DFT results

optB86b-vdW predicts that a stack of 6 WS2 monolayers in AbA/BcB/AbA/BcB/CaC/AbA order from the bottom (anion positions in capital letters, lowest atomic plane first) (remark: not checked against measurements) has a difference in mean electrostatic potential at the atomic sites (layer 2 minus layer 1, counted from the bottom) of -48.8 mV, a difference in mean electrostatic potential at the atomic sites (layer 3 minus layer 2, counted from the bottom) of 56.4 mV, a difference in mean electrostatic potential at the atomic sites (layer 4 minus layer 3, counted from the bottom) of -57.2 mV, a difference in mean electrostatic potential at the atomic sites (layer 5 minus layer 4, counted from the bottom) of -57.7 mV and a difference in mean electrostatic potential at the atomic sites (layer 6 minus layer 5, counted from the bottom) of -64.4 mV.